formula, symmetry, case, functional, remark, result
Zn4SnGeSi2N8, P1, -, LDA, -, calculated band gap 2.0 eV
löllingite-type ruthenium diarsenide, -, -, LDA, -, elastic Debye temperature 485.7 K
B1 lithium chloride, -, (001) plane strained biaxially by -2%, WC, -, hole mass (harmonic mean over directions) 1.051 m_e
Fe2Sn, Cmmm, -, PBEsol, -, energy of formation 0.3 eV per atom
AgLi7O4, R-3m, -, PBE, -, calculated smallest direct gap 2.638 eV
WAs2O7, P2_1/c, (010) plane strained biaxially by +0.8%, LDA, -, lattice constant a 7.202 Å; lattice constant b 7.285 Å; lattice constant c 10.50 Å; density 5.413 g/cm³; mean distance to the nearest neighbour 1.742 Å; shortest distance from As to its first shell of neighbours 1.696 Å
CaMgOS, P2_1/m, "Pm-ordered, unlike-pair fraction 50%", HSE06@PBE, -, calculated band gap 3.4 eV
HfZrMoN3, Imm2, -, PBEsol, -, density of states within about 0.2 eV of the Fermi level 0.387 states/eV per atom
R8 Si, R-3, -0.5% biaxial strain in the (0001) plane, spline MEAM (force field), doubtful: this method may have relaxed the cell to another structure than the given one, lowest optical phonon at the zone centre (negative if imaginary) 264.8 cm⁻¹
SrAl2HfO6, P4/mmm, -, r²SCAN+rVV10, -, volume 10 Å³ per atom
half-Heusler MgAuSn, -, under 4.5 GPa, PBE+D3(BJ), -, density of states within about 0.2 eV of the Fermi level 0.313 states/eV per atom; mean Fermi velocity 10.94 10⁵ m/s
HgAl2Te4, I-4, under 2 GPa, LDA, -, mean electron mass 0.24 electron masses
NaNdS2, R-3m, (0001) plane strained biaxially by -0.5%, PET-OMat-S+D3(BJ) (machine-learned potential), -, "energy relative to the unstrained cell 0.422 meV/atom; mean in-plane stress, positive in tension -0.573 GPa"
HgZn3S2Se2, Cm, -0.75% axial strain in the [100] direction, r2SCAN, -, longest distance from Hg to its first shell of neighbours 2.633 Å; mean transverse strain 0.223 %
Ba3Ti2ZrO9, Cmmm, "biaxially strained by -2.4% in the (001) plane, cell otherwise fixed", r2SCAN, -, "mean in-plane stress, positive in tension -11.66 GPa"
CsRbCl2, P4/mmm, (001) plane strained biaxially by -1%, PET-MAD-S 1.6 (machine-learned potential), -, volume 32 Å³ per atom